Calculated properties

Crystal & Space group & Method & Remark & Result & experimental value \\
\hline
Ca$_{5}$Hg$_{3}$ & No. 140 & DFT-r2SCAN & - & B$_{0}$ 32 GPa & - \\
film of tetragonal YSi$_{2}$ (103) on tetragonal AgGaSe$_{2}$ (101) & - & r2SCAN+rVV10 with HSE06 band edges & this method failed a lab check: a barrier's change between two metals on one substrate & Φ$_{Bn}$ 0.451 eV; Φ$_{Bp}$ 0.938 eV & - \\
film of hexagonal Cd (0001) on CsCl-type NdHg (111) & - & r2SCAN+rVV10 & - & work of interfacial separation 1.64 J/m²; shortest distance across the interface 3.08 Å; contact potential difference (CPD) 1.21 eV & - \\
film of bcc Li (110) on tetragonal CuGaSe$_{2}$ (101) & - & r2SCAN+rVV10 with HSE06 band edges & this method failed a lab check: a barrier's change between two metals on one substrate & Φ$_{Bn}$ 0.0855 eV; Φ$_{Bp}$ 1.28 eV & - \\
Fm-3m InTe(111) on R-3m SrSn2As2(0001) & - & r2SCAN+rVV10 & - & work of interfacial separation 0.763 J/m²; shortest distance across the interface 3.20 Å; contact potential difference (CPD) 0.325 eV & - \\
F-43m SiGe(110) on C2/m Ga2O3(100) & - & r2SCAN+rVV10 with HSE06 band edges & - & hole barrier from SiGe into Ga$_{2}$O$_{3}$ 3.66 eV; electron barrier from Ga$_{2}$O$_{3}$ into SiGe 0.503 eV & - \\
Mo9Ni7P6 & P-1 & DFT-r2SCAN & - & net magnetization 0.00 Bohr magnetons per atom & - \\
R-3m LiCoO2(10-14) on Fm-3m LiF(100) & - & r2SCAN+rVV10 with HSE06 band edges & - & hole barrier from LiCoO$_{2}$ into LiF 3.79 eV; electron barrier from LiF into LiCoO$_{2}$ -3.81 eV & the interface of LiF with LiCoO2: valence band offset = 4.5 eV (in size, film, LiF thermally evaporated on LiCoO2, XPS core levels) \\
HfTl electrode on ZrO$_{2}$ & - & DFT-r2SCAN & a learned potential made the glass & vacuum work function of the separated metal slab 3.62 eV; work of adhesion W$_{ad}$ for rigid separation 2.13 J/m² & - \\
CdPSe$_{3}$ bilayer & - & r2SCAN+rVV10 & this method failed a lab check: work of separation & interlayer separation energy 0.250 J/m² & - \\
film of hexagonal Ru (0001) on cubic AlAs (110), coincidence cell 3 & - & r2SCAN+rVV10 with HSE06 band edges & this method failed a lab check: a barrier's change between two metals on one substrate & Φ$_{Bn}$ 0.464 eV; Φ$_{Bp}$ 1.52 eV & - \\
Cu(001) on LiCl(001) (rock salt structure) & - & r2SCAN+rVV10 & this method failed a lab check: a work of adhesion's change between two substrates & work of separation (WoS) 0.420 J/m²; W$_{ad}$ (capped at 2γ_metal) 0.419 J/m²; angle of contact 142 deg & - \\
Pnma Pt2Ge3(100) on I4/mmm Pr2O2Te(101) & - & r2SCAN+rVV10 & - & shortest distance across the interface 2.16 Å; interfacial dipole energy 2.45 eV & - \\
P4/mmm TiAl(110) on Cmcm Sr2Ta2O7(010) & - & r2SCAN+rVV10 & - & shortest distance across the interface 1.97 Å; interfacial dipole energy 1.02 eV & - \\
1L-Mo$_{x}$W$_{1-x}$S$_{2}$ (x = 0.25)/1L-ZrS$_{2}$ & - & r2SCAN+rVV10 & - & E$_{b}$ 15.8 meV/Å²; interlayer distance 3.30 Å; interface dipole potential step -0.0715 eV & - \\
film of cubic Ir (111) on β-BaO$_{2}$H$_{2}$ (10-1) & - & r2SCAN+rVV10 & - & shortest distance across the interface 2.09 Å; interfacial dipole energy 2.78 eV & - \\